DFT results

Cu2 Hf1 In1, (110)-oriented film, ~9 Å thick, outermost Cu replaced by Au; HISS; calculated band gap 0.00 eV
Ag2 Au1 (Immm), (100) surface, 5.7 Å slab; GGA-PBEsol; surface energy 1.22 J/m²
Au1 Hf1 N1 (R-3m); r²SCAN; formation energy -1.23 eV per atom
Mg3 Pt7 (C2/m), (100) surface, 20.8 Å slab; r2SCAN+D3(BJ); density of states within about 0.2 eV of the Fermi level 0.584 states/eV per atom